DFT results

Within DD-RSH-CAM, Ca on Ga's site in GaAl3P4 (P-43m) (an ordered alloy) (remark: not converged with the cell's size; a lower state may be missing; a charge may not be stable; this method missed its lab check) is found to have a transition level above valence band (+1/0) of 0.08 eV and a transition level below conduction band (+1/0) of 2.38 eV.
N$_{\mathrm{i}}$ diffusion in Ti$_{5}$Si$_{3}$ (pentatitanium trisilicide) (P6$_{3}$/mcm) was studied in r²SCAN (remark: not checked against measurements), where its migration barrier for diffusion along [001] (without zero-point energy) equals 3.15 eV and its migration barrier for diffusion along [001] (with zero-point energy) equals 3.14 eV.